Simulation summary

a-Al2O3, one H2 molecule, at rest in the lowest-energy site of one cell, centered 2.5 Å from the nearest atom of the pristine glass, shortest contact H–O 2.28 Å by r2SCAN+rVV10 (remark: a learned potential made the glass) -> Bader charge of the molecule -0.02 e, bond length in the molecule 0.744 Å, largest displacement of an atom of the glass 0.07 Å, strain energy of the glass 0.03 eV
gaseous Zr(NEt2)⁺, triplet, rearranged, cation of: (diethylamido)zirconium by ωB97M-V//ωB97X-D3(BJ) (remark: the singlet is spin-contaminated, so the true gap is probably about twice this) -> electronic energy of the singlet relative to the triplet 0.15 eV
monoclinic Hf0.5Zr0.5O2 of space group P21/c doped with La (6.25% of cation sites) and Sc (6.25% of cation sites), compensated by vacancies on 3.12% of O sites, stress-free, Hf14Zr14La2Sc2O62 SQS supercell, one configuration by r²SCAN (remark: not checked against measurements; the polar phase is strongly distorted) -> energy relative to the polar Pca21 phase -30.2 meV per formula unit
rhombohedral yttrium oxide fluoride (R-3m, No. 166), point defect Na_Y by r2SCAN with HSE06 band edges (remark: a charge may not be stable; such peaks were too low in GaN) -> emission peak if radiative (electron capture at charge -1) 3.76 eV
single ZrSe2 sheet on a polar monolayer In2S3 substrate of the α-In2Se3 structure type, ZrSe2 (1×1) on the four-coordinate face of the polar monolayer (1×1), the latter strained to match and polarized toward the interface by rev-vdW-DF2 with spin-orbit coupling (remark: not checked against measurements) -> valence band maximum relative to the vacuum above (at Γ) -5.522 eV, share of the valence band maximum on layer 1 from the bottom 100 %, share of the valence band maximum on layer 2 from the bottom 0.00 %, conduction band minimum relative to the vacuum above (at M) -5.356 eV, share of the conduction band minimum on layer 1 from the bottom 1 %, share of the conduction band minimum on layer 2 from the bottom 99 %
an isolated pair of neutral V and Rh atoms, lowest electronic state found, relative to the separate atoms by scalar-relativistic r2SCAN (remark: not checked against measurements; r2SCAN's free V atom has a configuration that isn't the lowest in CCSD(T)) -> interaction energy (1.5 Å apart) 2.756 eV, interaction energy (1.6 Å apart) -0.525 eV, interaction energy (1.8 Å apart) -3.086 eV
α-cristobalite SiO2(101) slab with single (Q3) silanols at a coverage of 4.9 nm⁻², surface O atom (bonded to Si, and to Al of the adsorbate; 0.3 Å below the adsorbate-free surface's top heavy atom) beside the adsorbed product of the step O-AlMe2* + H → O-AlMe* + CH4 (earlier: AlMe3 monomer binds at O-H and loses Me as CH4), coverage 0.61 × 10¹⁴ cm⁻² by PBEsol ΔSCF on r2SCAN+rVV10 geometries (remark: its lab check passed, but had no case like this; the product may have lower forms) -> core-level O 1s binding energy (from the vacuum level of the adsorbate-free surface, calibrated to one measured line) 536.66 eV, core-level O 1s binding-energy shift (relative to the substrate's own line) -1.28 eV
D019 MoRh3 by r2SCAN + spin-orbit coupling (remark: not checked against measurements) -> product ρλ of resistivity and mean free path (constant mean free path, along a) 9.94 ×10⁻¹⁶ Ω m², product ρλ of resistivity and mean free path (constant mean free path, along c) 7.82 ×10⁻¹⁶ Ω m², product ρλ of resistivity and mean free path (constant mean free path, averaged over directions) 9.12 ×10⁻¹⁶ Ω m²
4H polytype of SiC (P6₃mc) with bismuth substituted for 2.08% of its carbon atoms (1.0×10²¹ dopants per cm³), periodic supercell, dopant charge state q = 0, h site next to 4 Si, undoped r2SCAN cell parameters, site point group 3m, SOC not included by r²SCAN (remark: the same calculation in HSE06 missed its lab check; another form is close in energy, and other methods may prefer it) -> computed change in the band gap (undoped host with as many electrons in jellium) -0.009 eV, optical effective mass (undoped host with as many electrons in jellium) 0.429 m_e, unscreened plasma energy (undoped host with as many electrons in jellium) 1.80 eV
SiCl2F(ads) → SiClF(ads) + Cl(ads) on Si-terminated CoSi2(111) by harmonic transition-state theory on rev-vdW-DF2 (remark: this method missed its lab check on barriers) -> log10 of the forward rate constant in s⁻¹ (200 °C) 9.0, log10 of the forward rate constant in s⁻¹ (300 °C) 9.6, log10 of the forward rate constant in s⁻¹ (400 °C) 10.1, log10 of the backward rate constant in s⁻¹ (300 °C, per site at unit coverages) 11.0
transition state of the gas-phase ligand exchange Ir(acac)(CO)2 + SiCl4 → IrCl(CO)2 + SiCl3OC(CH3)(CHC(CH3)(O)), singlet path, step 2 of 2; acac: acetylacetonate by ωB97X-D3(BJ) -> Ir-O distance (bond that the reaction breaks) 2.25 Å, Ir-O Mayer bond order (bond that the reaction breaks) 0.15, Si-Cl distance (bond that the reaction breaks) 2.35 Å, Si-Cl Mayer bond order (bond that the reaction breaks) 0.65, Ir-Cl distance (bond that the reaction forms) 2.37 Å, Ir-Cl Mayer bond order (bond that the reaction forms) 0.54
Mo (Im-3m), off-center H on Mo's site by r²SCAN (remark: not checked against measurements) -> formation energy relative to that of H's most stable site 2.03 eV
SiO2 on Si(001) under 1.5% biaxial tension, O atom (bonded to 2 Si at 1.63 Å with an angle of 151°; 6.0 Å from the defect's centre; 5.0 Å into the amorphous SiO2 from the interface) at interstitial H (charge +1; 4.7 Å into the amorphous SiO2 from the interface) in a stack by r2SCAN ΔSCF on HSE06 geometries (remark: atoms' shifts narrowly missed their lab check; one small model of the interface) -> core-level O 1s binding-energy shift (relative to the mean line inside the amorphous SiO2 without the defect) 0.56 eV
the reaction Ta(CH3O)2N* → Ta(CH3O)2* + N* on N-terminated ε-TaN(10-11) by optB88-vdW//rev-vdW-DF2 (remark: the same calculation in rev-vdW-DF2 missed its lab check) -> activation barrier from the adsorbed reactant 1.48 eV
gas-phase dissociative ionization e⁻ + AlMe3(NMe3) → AlMe2(NMe3) + CH3⁺ + 2 e⁻ by B2GP-PLYP-D3(BJ)//ωB97X-D3(BJ) (remark: not checked against measurements) -> thermochemical threshold energy at 0 K 13.40 eV
cyclo-[CH2CH2CHCHCH] on Si-terminated Mo5Si3(110) by rev-vdW-DF2 -> shortest bond from adsorbate C to surface Si 1.91 Å, shortest bond from adsorbate C to surface Mo 2.31 Å, longest C-C bond length within the adsorbate 1.55 Å
an isolated pair of neutral Ge and Lu atoms, lowest electronic state found, head-on collision, by centre-of-mass energy by scalar-relativistic CCSD(T) (remark: not checked against measurements) -> distance of closest approach (at 1 eV) 1.988 Å, distance of closest approach (at 3 eV) 1.861 Å, distance of closest approach (at 10 eV) 1.638 Å, distance of closest approach (at 30 eV) 1.394 Å, distance of closest approach (at 100 eV) 1.122 Å
aqueous etch step in which H3PO4 breaks the Si-O bond in borosilicate glass modeled as the cluster Si(OH)3-OB(OH)3⁻, associative pathway, 3 additional explicit waters, etchant concentration 1 mol/L by r2SCAN-D4/SMD//B3LYP-D4 (remark: this method missed its lab check) -> Gibbs energy of the product complex relative to the separated reactants (25 °C) -19.0 kJ/mol
B in place of one W atom 1.5 Å below the W(100) surface, B relaxes off the site by r2SCAN+rVV10 on rescaled rev-vdW-DF2 geometries (remark: the same calculation in rev-vdW-DF2 missed its lab check on pure metals) -> substitution energy (B taken from gaseous BH3 minus 3/2 H2, W returned to solid W) -0.28 eV, segregation energy (from the like site 4.6 Å deep, negative if this site is favored) -2.51 eV
polar Pca2₁ Hf0.5Zr0.5O2 containing Sc on 6.25% of cation sites together with compensating O-site vacancies on 1.56% of O sites, (111)-oriented film at -2% epitaxial strain, biaxial, one Hf15Zr15Sc2O63 special quasirandom structure, uniform switching through the Pbcm phase, oxygen ions passing through the cation planes by r²SCAN (remark: the same calculation in r2SCAN+rVV10 missed its lab check; real films switch at far lower fields) -> intrinsic coercive field from the path's steepest slope (forward) 16.8 MV/cm, intrinsic coercive field from the path's steepest slope (backward) 16.5 MV/cm
R-type MoSe2 homobilayer with AbA BcB stacking, compressed along the stacking direction at 4 GPa, stacking written bottom first, anions in caps by rev-vdW-DF2 (remark: not checked against measurements; sensitive to the choice of valence shells) -> interlayer spacing between the facing atomic planes 2.817 Å
gaseous TeH(SiMe3), name: hydrido(trimethylsilyl)tellurium by binary-encounter-Bethe (BEB) theory on Hartree-Fock orbitals with an ωB97M-V threshold (remark: not checked against measurements) -> electron-impact ionization rate coefficient (Maxwellian electrons, kT = 2 eV) 9.4e-16 m³/s, electron-impact ionization rate coefficient (Maxwellian electrons, kT = 3 eV) 5.9e-15 m³/s, electron-impact ionization rate coefficient (Maxwellian electrons, kT = 5 eV) 3.1e-14 m³/s, electron-impact ionization rate coefficient (Maxwellian electrons, kT = 10 eV) 1.4e-13 m³/s
Au on Ta's site in amorphous Ta36Si14N50, mean over sites by PBEsol on r2SCAN geometries (remark: not checked against measurements; a learned potential made the glass; the glass settled further at some sites; some hops differ from the host atom's; only 1 site gave a value; sites were chosen for an easy hop of the host's atom) -> binding energy to a neighbouring Ta vacancy (positive if they attract) -0.20 eV, activation energy of the vacancy hop relative to Ta's own (barrier difference less binding) -0.37 eV
WF6 on β-Si3N4(0001) with 6.0 F and 6.0 NH per nm², 0.67 intact molecules per nm² by RPBE-D3//r2SCAN+rVV10 (remark: not checked against measurements) -> adsorption energy (negative if bound) -0.34 eV